Simulation summary

Within HSE06, the (010) surface of PbCd2ZnSe4 [Cm] (4.2 Å film) is found to have a calculated E<sub>g</sub> of 3.22 eV.
An In substitutional on Mo (site 1 of 2) in TaMo<sub>3</sub>Se<sub>6</sub>Te<sub>2</sub> [P-6m2] (1 in 12) was studied in r2SCAN+D3(BJ), where its unit cell dimension a equals 3.413 angstrom, its c lattice constant equals 26.52 angstrom, its doped-site bond distance d<sub>avg</sub>, averaged over the 6 nearest neighbours equals 2.675 angstrom and its relative change in volume per atom equals 2.103 %.
Within vdW-DF, SnNi3S2Se2 [C2] is found to have a N(E) within ~0.4 eV of E<sub>F</sub> of 0.795 states/eV per atom.
A neutral La vacancy (18-fold site) in LaPdNi3B [P6/mmm] (36-atom cell) was studied in r2SCAN, where its N(E) within ~0.4 eV of E<sub>F</sub> equals 0.376 states/eV per atom.
Within optB88-vdW, the (0001) surface plane of MgGa<sub>2</sub> intermetallic [P6<sub>3</sub>/mmc] (13.6 Å film) (remark: doubtful: it includes the strain energy of another functional's geometry) is found to have a surface formation energy of 1.10 J/m^2.
Within r2SCAN+SOC, a neutral C interstitial in IrCu7 [Fm-3m] (32-atom cell) is found to have a N(E) within ~0.4 eV of E<sub>F</sub> of 0.360 states/eV per atom.
Within r2SCAN, the (100) surface plane of strontium iridium nickel antimonide (SrIrNiSb<sub>2</sub>) [P4/nmm] (13.6 Å film) is found to have a N(E) within ~0.2 eV of E<sub>F</sub> of 0.611 states/eV per atom.
Within r2SCAN+SOC, Ba<sub>2</sub>PtPdGa<sub>6</sub> intermetallic [R-3m] is found to have a N(E) within ~0.2 eV of E<sub>F</sub> of 0.232 states/eV per atom.